Computed values

Compound	Case	Method	Remark	Trap energy E_T − E_V for the 0/-1 transition, with respect to the a-Si3N4 valence band [eV]	Trap energy E_T − E_V for the -1/-2 transition, with respect to the a-Si3N4 valence band [eV]
interstitial O near the interface of SiO2 on Si3N4	1.4 Å into the amorphous Si3N4 from interface 2, bonded to 2 Si at charge +2, bonded to 2 Si at charge -2	TASK	one site in one model; a metastable level in HSE06; the glass itself may hold the carrier; its depth differs with its charge; the same calculation in HSE06 missed its lab check	0.74	0.09